{"formula": "orthorhombic Cs2LiVS4", "sg": "#70", "xc": "r²SCAN with spin–orbit coupling", "r²SCAN energy gap with spin-orbit interaction [eV]": 1.78}
{"formula": "tetragonal MnPd3Pt4", "sg": "#139", "xc": "r²SCAN", "spontaneous magnetization [T]": 0.58, "electron spin polarisation at εF [%]": 3}
{"formula": "orthorhombic La2InAl", "sg": "#44", "xc": "r²SCAN", "mean Bader charge on lanthanum atoms [e]": 1.04, "mean Bader charge on indium atoms [e]": -1.34, "mean Bader charge on aluminum atoms [e]": -0.74}
{"formula": "cubic CsGe", "sg": "#218", "xc": "r²SCAN", "ΔEf [eV atom⁻¹]": -0.3}
{"formula": "orthorhombic Hf2Ni2Sn", "sg": "#65", "xc": "r²SCAN", "NN Ni–Ni separation [angstrom]": 2.45, "Ni–Sn nearest-neighbor distance [angstrom]": 2.56, "Hf–Ni nearest-neighbor distance [angstrom]": 2.66}
{"formula": "orthorhombic Y2Cu5Zn5", "sg": "#47", "xc": "r²SCAN", "remark": "metallic, and in good metals electrons carry most of the heat", "K/G": 2.13, "vl [km/s]": 4.88, "transverse elastic wave velocity vt [km/s]": 2.62, "average sound velocity [km/s]": 2.93, "θD [K]": 350, "glass limit of κ_lat [W/m-K]": 0.91}
{"formula": "monoclinic CuInTeS", "sg": "#9", "xc": "r²SCAN+rVV10", "shear modulus [GPa]": 24.2, "elastic modulus (E) [GPa]": 64.4, "Poisson ratio (ν)": 0.33, "crystal density [g/cm³]": 5.61, "bulk modulus B [GPa]": 62.8, "universal anisotropy factor AU": 0.95}
{"formula": "orthorhombic LiMn(HPO4)2", "sg": "#18", "xc": "HSE", "calculated direct band gap [eV]": 3.20}